Computed values

## cubic SnCdRh2 (space group Fm-3m, No. 225)
DFT-r2SCAN results
density of states within about 0.2 eV of the Fermi energy: 0.572 states/eV per atom
avg. Fermi velocity vF: 4.002 10⁵ m/s

## NiCu2Zn (space group P4/mmm)
DFT-PBE results
density of states within about 0.2 eV of the Fermi energy: 0.286 states/eV per atom
avg. Fermi velocity vF: 6.273 10⁵ m/s